Simulation summary

r²SCAN+rVV10 predicts that the reaction B-O + H2S → B-SH + H-O of one molecule with one B-O bond in borophosphosilicate glass with a 3:2:14 molar ratio of boron to phosphorus to silicon (model composition Si28B6P4O75) (single B–O bond (1.37 Å) selected for a low-lying transition state, with the B under attack coordinated by 3 O and the leaving O coordinated by 1 B + 1 Si, angle to the bond 118°, product state) (remark: the glass is a bond-switching model; the attacked bond doesn't fully break) has a Bader charge on B at the site of attack of 2.24 e, a QTAIM charge of the leaving O atom of -1.50 e, a net atomic charge of the molecule's S from Bader analysis of -0.56 e and a Bader effective charge of the H atom that undergoes transfer of 0.68 e.